First-principles data

According to HSE06 on r²SCAN geometries, a Ga atom (bonded to 4 O; 3.11 Å from the defect) at an O vacancy (charge +2; the missing O was bonded to 2 Ga and 1 Zn; nearest metals Ga at 2.3 Å, Zn at 2.4 Å, Ga at 2.4 Å, Ga at 3.1 Å and In at 3.5 Å) in amorphous InGaZnO4 (remark: such values missed their lab check; a learned potential made the glass; the sign means little, as η is near 1) has a quadrupole coupling C_Q of ⁷¹Ga of -16.0 MHz.